First-principles data

[PET-MAD-S 1.6 (machine-learned potential)] InAl₂ (space group P3̄m1, no. 164): lowest q = 0 optical phonon frequency ν_opt (minus sign if imaginary) = 51.37 cm⁻¹
[rigid-ion Morse (force field)] cubic NiO, +1.6% biaxial strain in the (001) plane, other dimensions held (remark: not the ground state): lowest q = 0 optical phonon frequency ν_opt (minus sign if imaginary) = 300.1 cm⁻¹
[PET-OMat-S (machine-learned potential)] Fe₇Mn (space group Pmmm, no. 47): lowest q = 0 optical phonon frequency ν_opt (minus sign if imaginary) = 109.0 cm⁻¹
[MACE-MPA-0 (machine-learned potential)] MoIr3Ni2 (space group C2/m): lowest q = 0 optical phonon frequency ν_opt (minus sign if imaginary) = 86.90 cm⁻¹
[DFT-PBEsol] Li₂ZnTi₃O₈ (space group P2₁3, no. 198), -0.8% biaxial strain in the (001) plane: lowest q = 0 optical phonon frequency ν_opt (minus sign if imaginary) = 94.95 cm⁻¹, mean clamped-ion dielectric constant = 5.003, orientationally averaged refractive index in the long-wavelength limit = 2.237
[DFT-PBEsol] K₂UO₄ (space group I4/mmm, no. 139), +2% biaxial strain in the (100) plane: lowest q = 0 optical phonon frequency ν_opt (minus sign if imaginary) = 83.79 cm⁻¹, mean clamped-ion dielectric constant = 3.791, orientationally averaged refractive index in the long-wavelength limit = 1.947
[SevenNet-l3i5 (machine-learned potential)] Cs₃SO₄Br (space group P4̄3m, no. 215): lowest q = 0 optical phonon frequency ν_opt (minus sign if imaginary) = -60.03 cm⁻¹
[PET-OMat-S (machine-learned potential)] TaNb₂Ni₂Al₇ (space group Cm, no. 8): lowest q = 0 optical phonon frequency ν_opt (minus sign if imaginary) = 99.03 cm⁻¹
[MACE-MPA-0 (machine-learned potential)] TaIrAgAl (space group F-43m): lowest q = 0 optical phonon frequency ν_opt (minus sign if imaginary) = 44.69 cm⁻¹
[MACE-MPA-0 (machine-learned potential)] Sr₂Au₂AsSb (space group P6̄m2, no. 187): lowest q = 0 optical phonon frequency ν_opt (minus sign if imaginary) = 31.14 cm⁻¹
[PET-OMat-S (machine-learned potential)] Zr₂PtSi₂ (space group Immm, no. 71): lowest q = 0 optical phonon frequency ν_opt (minus sign if imaginary) = 104.7 cm⁻¹
[PET-OMat-S (machine-learned potential)] Na2BaPb2Te4 (space group C2/m): lowest q = 0 optical phonon frequency ν_opt (minus sign if imaginary) = 25.49 cm⁻¹